First-principles data

Sn$_{2}$Ta (0001) (P6$_{4}$22), d$_{slab}$ = 9.8 Å
functional: HSE
remark: doubtful: it includes the strain energy of another functional's geometry
surface energy: 1.44 J/m2

BaAu2GaAl (P4/nmm), (100) surface, 9.2 Å film
functional: MACE-MPA-0 (machine-learned potential)
surface energy: 0.63 J/m2

Ca2PN3 (Cmce), (001) surface, 16.8 Å film
functional: HSE
surface energy: 1.18 J/m2

LaO$_{4}$Ta (101) (I4$_{1}$/a), d$_{slab}$ = 9.7 Å
functional: HSEsol
remark: doubtful: it includes the strain energy of another functional's geometry
surface energy: 1.05 J/m2

CoCuSn2 (P-3m1), (10-10) surface, 6.9 Å film
functional: LDA
remark: doubtful: it includes the strain energy of another functional's geometry
surface energy: 1.45 J/m2

Ba2La4As3N2 (I4/mmm), (101) surface, 14.3 Å film
functional: vdW-DF3-opt2
remark: doubtful: it includes the strain energy of another functional's geometry
surface energy: 0.79 J/m2

P4N6O (Pnnm), (010) surface, 10.3 Å film
functional: PET-OMAD-S (machine-learned potential)
surface energy: 1.13 J/m2

LaNiP$_{2}$Sc (10$\bar{1}$0) (P6$_{3}$mc), d$_{slab}$ = 6.9 Å
functional: MACE-MPA-0 (machine-learned potential)
surface energy: 1.42 J/m2

Po$_{3}$Ra$_{2}$Sr (10$\bar{1}$0) (P$\bar{3}$m1), d$_{slab}$ = 4.4 Å
functional: r²SCAN
surface energy: 0.61 J/m2

Hg$_{2}$SiTe$_{4}$ (101) (I$\bar{4}$2m), d$_{slab}$ = 11.1 Å
functional: GGA-PBEsol
surface energy: 0.19 J/m2

Zr4FeGa (P4/mcc), (110) surface, 4.6 Å film
functional: HSE
remark: doubtful: it includes the strain energy of another functional's geometry
surface energy: 1.75 J/m2

N$_{2}$VZr$_{2}$ (110) (C2/m), d$_{slab}$ = 8.2 Å
functional: PET-MAD-S 1.6 (machine-learned potential)
surface energy: 2.60 J/m2

PdTe5 (P2/m), (100) surface, 10.2 Å film
functional: r²SCAN+SOC
remark: doubtful: it includes the strain energy of another functional's geometry
surface energy: 0.26 J/m2

LaPtGa2Al (Imm2), (100) surface, 17.0 Å film
functional: r²SCAN
surface energy: 1.33 J/m2

L10 IrNb (101), d$_{slab}$ = 9.1 Å
functional: r²SCAN+SOC
remark: doubtful: it includes the strain energy of another functional's geometry
surface energy: 2.47 J/m2

As$_{2}$Sr$_{3}$ (010) (Immm), d$_{slab}$ = 6.0 Å
functional: LDA
surface energy: 0.55 J/m2

Br$_{4}$Cs$_{5}$H (100) (I4/mmm), d$_{slab}$ = 10.1 Å
functional: r²SCAN+D3(BJ)+SOC
remark: doubtful: it includes the strain energy of another functional's geometry
surface energy: 0.21 J/m2

BaSn$_{2}$Zn (001) (Cmcm), d$_{slab}$ = 9.5 Å
functional: HSE12s
remark: doubtful: it includes the strain energy of another functional's geometry
surface energy: 0.57 J/m2

Fe$_{2}$NiW (100) (I$\bar{4}$m2), d$_{slab}$ = 7.2 Å
functional: SOGGA
remark: doubtful: it includes the strain energy of another functional's geometry
surface energy: 3.52 J/m2

IrTi$_{2}$V$_{2}$ (101) (I4/mmm), d$_{slab}$ = 11.9 Å
functional: GGA-PBEsol
surface energy: 2.73 J/m2

NpPd$_{2}$Si$_{2}$ (100) (I4/mmm), d$_{slab}$ = 4.0 Å
functional: PET-OMat-S (machine-learned potential)
remark: not the ground state
surface energy: 1.47 J/m2

Ba$_{2}$Sr$_{7}$ (10$\bar{1}$0) (P$\bar{3}$m1), d$_{slab}$ = 11.6 Å
functional: HISS
remark: doubtful: it includes the strain energy of another functional's geometry
surface energy: 0.38 J/m2

Ir$_{4}$Rh (110) (I4/m), d$_{slab}$ = 4.3 Å
functional: r²SCAN+SOC
remark: doubtful: it includes the strain energy of another functional's geometry
surface energy: 3.33 J/m2

IrTaZn$_{2}$ (110) (F$\bar{4}$3m), d$_{slab}$ = 10.9 Å
functional: rVV10
remark: doubtful: it includes the strain energy of another functional's geometry
surface energy: 1.85 J/m2